Formula	System	Theory	Mean distance from Be to 3 N neighbours (for the defect's Be) [Å]	Net spin moment [μB]
wurtzite gallium nitride	Be$_\text{Ga}$-V$_\text{N}$, charge state +2, Cs symmetry	r²SCAN	1.697	0